Computed values

rev-vdW-DF2 predicts that Al(CH₃)₂Cl on the (001) face of Al/Cu-terminated η2-CuAl in the b < c < a setting has a ΔE_ZPE upon adsorption of 0.02 eV, an adsorbate net charge from Bader charge analysis of -0.34 e, a ΔWF on adsorption, 1.23 nm² per adsorbate of -0.04 eV and a highest unscaled harmonic adsorbate frequency ω_max of 3014 1/cm.
rev-vdW-DF2 predicts that the Al(C₂H₅)₂(acetylacetonato) adsorbate on Al/Ru-terminated RuAl(110) (acac: acetylacetonate) has a ΔE_ZPE upon adsorption of -0.05 eV, an adsorbate net charge from Bader charge analysis of -1.00 e, a ΔWF on adsorption, 1.77 nm² per adsorbate of -0.52 eV and a highest unscaled harmonic adsorbate frequency ω_max of 3033 1/cm.
rev-vdW-DF2 predicts that SiCl2F2 adsorbed on Co/Si-terminated CoSi2(110) has a ΔE_ZPE upon adsorption of 0.02 eV, an adsorbate net charge from Bader charge analysis of -0.04 e, a ΔWF on adsorption, 1.21 nm² per adsorbate of -0.09 eV and a highest unscaled harmonic adsorbate frequency ω_max of 946 1/cm.
rev-vdW-DF2 predicts that CH3Cl adsorbed on Hf/N-terminated HfN(100) has a ΔE_ZPE upon adsorption of 0.01 eV, an adsorbate net charge from Bader charge analysis of -0.10 e, a ΔWF on adsorption, 1.03 nm² per adsorbate of -0.32 eV and a highest unscaled harmonic adsorbate frequency ω_max of 3077 1/cm.
rev-vdW-DF2 predicts that CH₄ adsorbed on the Si/Ti-terminated Ti₅Si₃(0001) surface (remark: the program warned about an electronic state) has a ΔE_ZPE upon adsorption of 0.03 eV, an adsorbate net charge from Bader charge analysis of -0.05 e, a ΔWF on adsorption, 1.44 nm² per adsorbate of -0.24 eV and a highest unscaled harmonic adsorbate frequency ω_max of 3072 1/cm.
rev-vdW-DF2 predicts that CH₃CH(CH₃)NCHCH₃/Ni₂Al₃(10-11) (Al-terminated) has a ΔE_ZPE upon adsorption of 0.03 eV, an adsorbate net charge from Bader charge analysis of -1.57 e, a ΔWF on adsorption, 1.21 nm² per adsorbate of -0.30 eV and a highest unscaled harmonic adsorbate frequency ω_max of 3027 1/cm.